r2SCAN+U gives trigonal HfTaMoO6 (hafnium tantalum molybdenum oxide) (space group P-31c) a gap slope with pressure of -12.7 meV/GPa, a calculated gap slope with log volume of 2.22 eV, a calculated least direct gap slope with log volume of 1.92 eV, a log moment slope with log volume of 0.21 and a hydrostatic bulk modulus of 176 GPa.

r²SCAN predicts that monoclinic Sr2MoO5 (strontium molybdenum oxide) (space group C2/m) has a hole mass (along b) of 1.4 m_e, a hole mass (at 13° from a) of 25 m_e and a hole mass (at 13° from the normal to the ab plane) of 46 m_e.